[r2SCAN meta-GGA] ZnK2Si2O6 in C2221 (remark: signs depend on the cell's orientation): piezoelectric strain coefficient (d14) = -6.3 pC/N, piezoelectric strain coefficient (d25) = -4.3 pC/N, piezoelectric strain coefficient (d36) = -6.5 pC/N
[r2SCAN meta-GGA] CsCdPO4 in P21 (remark: signs depend on the cell's orientation): piezoelectric strain coefficient (d14) = -0.1 pC/N, piezoelectric strain coefficient (d16) = 8.2 pC/N, piezoelectric strain coefficient (d21) = 9.2 pC/N, piezoelectric strain coefficient (d22) = -6.9 pC/N, piezoelectric strain coefficient (d23) = -0.1 pC/N, piezoelectric strain coefficient (d25) = 4.2 pC/N
[r2SCAN meta-GGA] Ag2BaSiSeS3 in P1 (remark: signs depend on the cell's orientation): piezoelectric strain coefficient (d11) = 3.3 pC/N, piezoelectric strain coefficient (d12) = -2.8 pC/N, piezoelectric strain coefficient (d13) = 1.8 pC/N, piezoelectric strain coefficient (d14) = 2.8 pC/N, piezoelectric strain coefficient (d15) = -1.1 pC/N, piezoelectric strain coefficient (d16) = 0.2 pC/N
[r²SCAN+rVV10 and r²SCAN] Ag2In2SeS3 in C2 (remark: signs depend on the cell's orientation): piezoelectric strain coefficient (d14) = 1.3 pC/N, piezoelectric strain coefficient (d16) = -15.5 pC/N, piezoelectric strain coefficient (d21) = -6.8 pC/N, piezoelectric strain coefficient (d22) = -2.7 pC/N, piezoelectric strain coefficient (d23) = 9.2 pC/N, piezoelectric strain coefficient (d25) = 8.5 pC/N
[r²SCAN+U and HSE06] ScAlV2O6 in P1 (remark: signs depend on the cell's orientation): piezoelectric strain coefficient (d11) = 2.2 pC/N, piezoelectric strain coefficient (d12) = -1.9 pC/N, piezoelectric strain coefficient (d13) = -0.6 pC/N, piezoelectric strain coefficient (d14) = 4.2 pC/N, piezoelectric strain coefficient (d15) = 5.0 pC/N, piezoelectric strain coefficient (d16) = -3.4 pC/N
[r²SCAN+rVV10 and r²SCAN] Ag2In2Te3S in C2 (remark: signs depend on the cell's orientation): piezoelectric strain coefficient (d14) = -0.5 pC/N, piezoelectric strain coefficient (d16) = -5.7 pC/N, piezoelectric strain coefficient (d21) = -2.6 pC/N, piezoelectric strain coefficient (d22) = -2.3 pC/N, piezoelectric strain coefficient (d23) = 7.1 pC/N, piezoelectric strain coefficient (d25) = 3.4 pC/N
[r2SCAN meta-GGA] MgAg2SiSe3S in Cm (remark: signs depend on the cell's orientation): piezoelectric strain coefficient (d31) = -6.8 pC/N, piezoelectric strain coefficient (d32) = 6.8 pC/N, piezoelectric strain coefficient (d33) = 0.5 pC/N, piezoelectric strain coefficient (d35) = 0.3 pC/N
[r2SCAN meta-GGA] Sc5CuS8 in F-43m (remark: signs depend on the cell's orientation): piezoelectric strain coefficient (d14) = 2.1 pC/N
[r²SCAN+U and HSE06] InFeZn3O6 in R3m (remark: signs depend on the cell's orientation): piezoelectric strain coefficient (d15) = -2.2 pC/N, piezoelectric strain coefficient (d22) = 1.3 pC/N, piezoelectric strain coefficient (d31) = -0.9 pC/N, piezoelectric strain coefficient (d33) = 2.4 pC/N
[r²SCAN+U and HSE06] CoSr2Si2O7 in P-421m (remark: signs depend on the cell's orientation): piezoelectric strain coefficient (d14) = 1.1 pC/N, piezoelectric strain coefficient (d36) = -1.9 pC/N
[r2SCAN meta-GGA] calcium aluminum silicon nitride in P21 (remark: signs depend on the cell's orientation): piezoelectric strain coefficient (d34) = 6.5 pC/N, piezoelectric strain coefficient (d36) = 1.0 pC/N
[r2SCAN meta-GGA] Sr2La2MgTi3O12 in P1 (remark: signs depend on the cell's orientation): piezoelectric strain coefficient (d31) = -3.2 pC/N, piezoelectric strain coefficient (d32) = 3.1 pC/N, piezoelectric strain coefficient (d33) = -0.6 pC/N, piezoelectric strain coefficient (d34) = -4.0 pC/N, piezoelectric strain coefficient (d35) = -3.5 pC/N, piezoelectric strain coefficient (d36) = -3.5 pC/N